Computed values

At the r2SCAN on HSE06 geometries level, a substitutional Mn dopant (Mn_Si) in diamond cubic elemental silicon (space group #227) (charge +1, spin 1, about Td symmetry, nucleus: Si with 4 Si at 2.35 to 2.36 Å, 3.88 Å from the atom with the most spin, mean of 12 alike) (remark: may be spin-contaminated) shows a net unpaired spin inside the atomic Voronoi polyhedron of -0.012 electrons.